Simulation summary

formula & case & theory & remark & result \\
\hline
AlMe3 adsorbed on Ge(100)-(2×1), with one SH and one H on each dimer, and every SH on the same side of the row & coverage 0.78 per nm², reacted: split into AlC2H7S (with SH from the surface, unbound) and CH3 (on Ge), 1 Al-C bond opened & ωB97M-V//r²SCAN+rVV10 & not checked against measurements; counts from the monomer, though the vapour can be largely dimers; other products may be lower & E$_{ads}$ for reactive adsorption from the gas phase (negative if exothermic) -1.05 eV \\
cleavage of hydrogen from surface-bound CHOH, with COH and H both staying adsorbed, on Mo$_{5}$Si$_{3}$(110) terminated by silicon & - & RPBE//rev-vdW-DF2 & not checked against measurements & energy change of the surface reaction, each species adsorbed on its own -0.74 eV \\